First-principles data

| Crystal | System | Functional | Remark | Result |
|---|---|---|---|---|
| amorphous In-Ga-Zn-O (In:Ga:Zn = 1:2:1) | O atom (bonded to 2 Ga and 1 Zn; 3.36 Å from the defect) at an O vacancy holding one H (charge -1; as H on metal; the missing O was bonded to 1 In, 1 Ga and 1 Zn; nearest metals Ga at 1.6 Å, Zn at 1.7 Å, In at 2.5 Å, Zn at 3.2 Å and Ga at 3.2 Å) | HSE06 on r2SCAN geometries | such values missed their lab check; a learned potential made the glass; metals trap two of the electrons, and in HSE06 such forms are almost never as stable as charge +1 | ¹⁷O C_Q 6.60 MHz |
| amorphous oxide of Ga and Zn in the atomic ratio 5:1 | O atom (bonded to 3 Ga; 2.66 Å from the defect) at an O vacancy holding two H (charge +2; as one H on metal and a hydroxyl; the missing O was bonded to 2 Ga and 1 Zn; nearest metals Ga at 1.8 Å, Ga at 2.1 Å, Zn at 2.5 Å, Ga at 2.9 Å and Ga at 3.1 Å) | DFT-r2SCAN | such values missed their lab check; a learned potential made the glass | ¹⁷O C_Q 5.36 MHz; ηQ 0.30 |
| Ga₂O₃ in the amorphous phase | O atom (bonded to 3 Ga; 3.08 Å from the defect) at interstitial H (charge -1; as a hydroxyl; nearest metals Ga at 2.3 Å, Ga at 2.3 Å, Ga at 2.4 Å, Ga at 2.5 Å and Ga at 2.9 Å) | HSE06 on r2SCAN geometries | such values missed their lab check; a learned potential made the glass; metals trap two of the electrons; includes a lasting rearrangement of the glass | ¹⁷O C_Q 5.88 MHz |
| amorphous oxide of In and Zn in the atomic ratio 2:1 | O atom (bonded to 2 In and 2 Zn; 3.53 Å from the defect) at interstitial H (charge +1; as a hydroxyl; nearest metals Zn at 2.4 Å, Zn at 2.6 Å, In at 2.7 Å, In at 2.9 Å and In at 2.9 Å) | DFT-r2SCAN | such values missed their lab check; a learned potential made the glass; the sign means little, as η is near 1 | ¹⁷O C_Q 3.31 MHz; ηQ 0.96 |
| amorphous In-Ga-Zn-O (In:Ga:Zn = 2:1:3) | O atom (bonded to 1 In, 1 Ga and 2 Zn; 3.87 Å from the defect) at interstitial H (charge -1; as a hydroxyl; nearest metals Zn at 2.4 Å, Ga at 2.4 Å, In at 2.6 Å, In at 2.8 Å and Zn at 3.0 Å) | LAK on r2SCAN geometries | such values missed their lab check; a learned potential made the glass; metals trap two of the electrons, and in HSE06 such forms are almost never as stable as charge +1 | ¹⁷O C_Q -2.03 MHz |
| amorphous oxide of Ga and Zn in the atomic ratio 1:1 | O atom (bonded to 1 Ga and 3 Zn; 3.61 Å from the defect) at an O vacancy (charge +2; the missing O was bonded to 3 Ga; nearest metals Ga at 1.8 Å, Ga at 2.2 Å, Ga at 2.5 Å, Zn at 2.9 Å and Zn at 3.8 Å) | LAK on r2SCAN geometries | such values missed their lab check; a learned potential made the glass; includes a lasting rearrangement of the glass | ¹⁷O C_Q -1.13 MHz |
| amorphous oxide of In and Ga in the atomic ratio 2:1 | O atom (bonded to 3 In and 1 Ga at 2.00 to 2.17 Å), non-defective cell, melt-quench realization 5 | DFT-r2SCAN | such values missed their lab check; a learned potential made the glass; the sign means little, as η is near 1 | ¹⁷O C_Q 2.16 MHz; ηQ 0.91 |
| amorphous In2O3 | O atom (bonded to 4 In; 3.02 Å from the defect) at an O vacancy (charge 0; the missing O was bonded to 4 In; nearest metals In at 2.0 Å, In at 2.2 Å, In at 2.5 Å, In at 2.5 Å and In at 3.4 Å) | LAK on r2SCAN geometries | such values missed their lab check; a learned potential made the glass; it may ionize in a larger cell; the sign means little, as η is near 1 | ¹⁷O C_Q -1.88 MHz |
| amorphous In-Ga-Zn oxide (In:Ga:Zn = 4:1:1) | O atom (bonded to 2 In and 1 Ga; 3.33 Å from the defect) at an O vacancy holding two H (charge 0; as two H on metals; the missing O was bonded to 3 In; nearest metals In at 2.1 Å, In at 2.2 Å, In at 2.2 Å, In at 3.0 Å and In at 3.4 Å) | DFT-r2SCAN | such values missed their lab check; a learned potential made the glass | ¹⁷O C_Q 5.95 MHz; ηQ 0.36 |
| amorphous InGaZnO₄ cooled from the melt at 3 K/ps | O atom (bonded to 1 In, 1 Ga and 1 Zn; 2.92 Å from the defect) at an O vacancy holding one H (charge +1; as H on metal; the missing O was bonded to 1 In, 1 Ga and 1 Zn; nearest metals Zn at 1.8 Å, In at 2.0 Å, Ga at 2.5 Å, Ga at 3.3 Å and In at 3.7 Å) | LAK on r2SCAN geometries | such values missed their lab check; a learned potential made the glass; the sign means little, as η is near 1 | ¹⁷O C_Q 3.34 MHz |
| amorphous oxide of In and Ga in the atomic ratio 1:5 | O atom (bonded to 2 In and 2 Ga at 1.96 to 2.31 Å), non-defective cell, melt-quench realization 7 | DFT-r2SCAN | such values missed their lab check; a learned potential made the glass | ¹⁷O C_Q 3.25 MHz; ηQ 0.68 |
| amorphous In-Ga-Zn oxide (In:Ga:Zn = 1:4:1) | O atom (bonded to 3 Ga and 1 Zn; 3.13 Å from the defect) at an O vacancy (charge 0; the missing O was bonded to 1 In, 2 Ga and 1 Zn; nearest metals Ga at 1.5 Å, Zn at 1.7 Å, Ga at 2.3 Å, In at 2.3 Å and Ga at 3.5 Å) | DFT-r2SCAN | such values missed their lab check; a learned potential made the glass; the sign means little, as η is near 1 | ¹⁷O C_Q 3.12 MHz; ηQ 0.97 |
| amorphous In-Ga-Zn-O (In:Ga:Zn = 3:1:2) | O atom (bonded to 1 In and 3 Zn; 3.51 Å from the defect) at interstitial H (charge +1; as a hydroxyl; nearest metals Zn at 2.4 Å, In at 2.5 Å, Zn at 2.7 Å, In at 2.8 Å and Ga at 2.8 Å) | LAK on r2SCAN geometries | such values missed their lab check; a learned potential made the glass | ¹⁷O C_Q 2.50 MHz |
| amorphous In-Zn oxide (In:Zn = 1:2) | O atom (bonded to 2 In and 2 Zn; 3.27 Å from the defect) at an O vacancy (charge 0; the missing O was bonded to 4 Zn; nearest metals Zn at 1.6 Å, Zn at 1.7 Å, Zn at 1.8 Å, Zn at 2.4 Å and Zn at 3.4 Å) | DFT-r2SCAN | such values missed their lab check; a learned potential made the glass | ¹⁷O C_Q 1.83 MHz; ηQ 0.77 |
| amorphous In-Ga-Zn-O (In:Ga:Zn = 2:3:1) | O atom (bonded to 2 In and 1 Ga; to 2 In, 1 Ga and 1 Zn without the defect; 2.85 Å from the defect) at an O vacancy (charge 0; the missing O was bonded to 2 In, 1 Ga and 1 Zn; nearest metals Zn at 1.4 Å, In at 1.8 Å, In at 2.3 Å, Ga at 2.7 Å and Ga at 3.8 Å) | LAK on r2SCAN geometries | such values missed their lab check; a learned potential made the glass | ¹⁷O C_Q 4.12 MHz |
| amorphous oxide of In and Zn in the atomic ratio 1:3 | O atom (bonded to 3 In; 2.84 Å from the defect) at an O vacancy (charge 0; the missing O was bonded to 1 In and 3 Zn; nearest metals In at 1.7 Å, Zn at 1.8 Å, Zn at 2.1 Å, Zn at 2.5 Å and In at 3.3 Å) | HSE06 on r2SCAN geometries | such values missed their lab check; a learned potential made the glass; it may ionize in a larger cell | ¹⁷O C_Q 4.53 MHz |
| amorphous oxide of In and Ga in the atomic ratio 1:2 | O atom (bonded to 2 In and 1 Ga at 1.82 to 2.15 Å), non-defective cell, melt-quench realization 6 | HSE06 on r2SCAN geometries | such values missed their lab check; a learned potential made the glass | ¹⁷O C_Q 5.42 MHz |
| amorphous In-Ga-Zn-O (In:Ga:Zn = 3:2:1) | O atom (bonded to 2 In and 2 Ga; to 2 In and 1 Ga without the defect; 3.25 Å from the defect) at an O vacancy holding one H (charge -1; as H on metal; the missing O was bonded to 2 In and 1 Ga; nearest metals Ga at 1.7 Å, In at 1.8 Å, In at 2.2 Å, Ga at 3.1 Å and Ga at 3.4 Å) | HSE06 on r2SCAN geometries | such values missed their lab check; a learned potential made the glass; it may ionize in a larger cell; metals trap two of the electrons, and in HSE06 such forms are almost never as stable as charge +1 | ¹⁷O C_Q -2.46 MHz |
| amorphous oxide of Ga and Zn in the atomic ratio 1:2 | O atom (bonded to 1 Ga and 2 Zn at 1.79 to 1.96 Å) (the lower in coupling of 2 such), non-defective cell, melt-quench realization 6 | HSE06 on r2SCAN geometries | such values missed their lab check; a learned potential made the glass | ¹⁷O C_Q 5.07 MHz |
| amorphous oxide of Ga and Zn in the atomic ratio 1:5 | O atom (bonded to 1 Ga and 2 Zn at 1.82 to 1.91 Å), non-defective cell, melt-quench realization 5 | DFT-r2SCAN | such values missed their lab check; a learned potential made the glass | ¹⁷O C_Q 5.06 MHz; ηQ 0.42 |
| amorphous In-Ga-Zn oxide (In:Ga:Zn = 1:3:6) | O atom (bonded to 1 In, 1 Ga and 2 Zn; 2.75 Å from the defect) at an O vacancy holding one H (charge -1; as H on metal; the missing O was bonded to 1 In, 1 Ga and 2 Zn; nearest metals Zn at 1.5 Å, Ga at 1.7 Å, Zn at 2.0 Å, In at 2.6 Å and Ga at 3.5 Å) | HSE06 on r2SCAN geometries | such values missed their lab check; a learned potential made the glass; metals trap two of the electrons, and in HSE06 such forms are almost never as stable as charge +1 | ¹⁷O C_Q -2.34 MHz |